Computed values

Ni4AgSe8 in F-43m, +2.4% uniaxial strain along [111]
functional: HISS
theoretical energy gap: 0.00 eV

H4GeNI3 in R3, No. 146
functional: SevenNet-0+D3(BJ) (machine-learned potential)
remark: doubtful: it relaxed to a cell whose proportions differ from the given one's by over 8%
V/N: 21.4 Å³ per atom

NbRu2Zn in Fm-3m, No. 225
functional: PET-OMat-S (machine-learned potential)
E_form: -0.22 eV per atom

C9H9ClO3 in P2_1, No. 4, external pressure of 2 GPa
functional: MS0
remark: doubtful
m_e*: 4.90 m0

SrCo2GeP in Cm, No. 8
functional: N12
remark: doubtful: it includes the strain energy of another functional's geometry
energy relative to the I4mm ordering: -8.832 meV/atom

Zr3CoBi in P21/m
functional: LDA
remark: doubtful: it includes the strain energy of another functional's geometry
E_form: -0.40 eV per atom

RbMgLiTe2 in I-4m2, No. 119
functional: PET-MAD-S 1.6 (machine-learned potential)
elastic constant C44: 6.39 GPa
Voigt-Reuss-Hill Poisson ratio ν_VRH: 0.267
longitudinal sound speed in the polycrystalline material: 2.930 km/s
speed of sound (shear waves, polycrystal): 1.651 km/s
Debye characteristic temperature from elastic data: 172.1 K

GaAl5As6 in Pmm2, +1.2% biaxial strain in the (001) plane
functional: GGA-PBEsol
d_max from Al to its first coordination shell: 2.471 Å
out-of-plane strain ε_⊥ for the (001) orientation: -1.218 %

CdHg3Zn4Se8 in P3m1, No. 156, +1.6% biaxial strain parallel to (10-10)
functional: GGA-PBEsol
strain energy per atom: 3.430 meV/atom
average in-plane normal stress (+ tensile, − compressive): 1.368 GPa

Ni3Si in Pm-3m
functional: SCAN
V/N: 10.3 Å³ per atom

Ti2W7 in P-3m1, No. 164
functional: GGA-PBEsol
V/N: 15.5 Å³ per atom

TiTa3Nb2Ru6 in P4mm, No. 99
functional: r²SCAN
E_form: -0.42 eV per atom

tantalum phosphide in Cmcm, No. 63
functional: r²SCAN
V/N: 15.5 Å³ per atom

Cu2SrSnSe4 in I-42m, No. 121
functional: WC
remark: doubtful: it relaxed to a cell whose proportions differ from the given one's by over 8%
V/N: 24.5 Å³ per atom

Mn3FeAl4 in P4/mmm
functional: MGGAC
density of states within about 0.2 eV of the Fermi energy: 0.675 states/eV per atom
electron spin polarization in an energy window around E_F: -42.05 %
largest local magnetic moment (spin contribution): 3.163 μ_B

Al4MnPd5 in P4/mmm, No. 123
functional: SevenNet-l3i5 (machine-learned potential)
remark: not the ground state; doubtful: it relaxed to a cell whose proportions differ from the given one's by over 8%
lowest optical-branch frequency at the BZ center (negative for an imaginary mode): 40.05 cm⁻¹